Simulation summary

MACE-MPA-0 (machine-learned potential) gives Ni3PdCu [Cmcm] a speed of sound (shear waves, polycrystal) of 2.812 km/s and a Debye temperature Θ_D from the average sound velocity of 407.9 K.

DFT-PBEsol predicts that the (110) surface of MoFe2Al [Fm-3m] (8.2 Å film) (remark: not the ground state) has a mean density of states in a window of roughly ±0.2 eV centred on E_F of 0.893 states/eV per atom, a spin polarisation near the Fermi level of -16.78 % and a largest local magnetic moment (spin contribution) of 0.909 μ_B.

PET-OMat-S (machine-learned potential) gives the (010) surface of IrNi5Zn6 [Cmmm] (6.1 Å film) a surface formation energy of 1.55 J/m2.

DFT-HSE06 gives a neutral indium antisite on the aluminum site (next to 3 P and 1 Sb) in In3Al2P4Sb [Cm] (30-site supercell, all Δμ = 0 relative to the elemental phases) (remark: doubtful: it includes the strain energy of another functional's geometry) a formation energy of 0.24 eV.

TASK gives In2Ga2PAs3 [C2] a theoretical largest eigenvalue gap in the neighborhood of the Fermi level of 1.271 eV and a theoretical HOMO-LUMO energy gap ΔE_HL of 1.271 eV.

HSEsol gives the (11-20) surface plane of Cd2Hg2STe3 [R3m] (t_film = 11.2 Å) an E_vac − E_CBM of 4.42 eV.

DFT-PBEsol predicts that RuNbO4 [I41md] (remark: doubtful; without LO-TO splitting) has a maximum zone-center phonon frequency (no LO-TO splitting) of 804 cm^-1.

DFT-HSE06 predicts that a neutral Ga-on-In antisite (site 1 of 3) in In5GaN6 [R3] (24-atom cell) has a theoretical largest eigenvalue gap in the neighborhood of the Fermi level of 0.994 eV and a theoretical HOMO-LUMO energy gap ΔE_HL of 0.994 eV.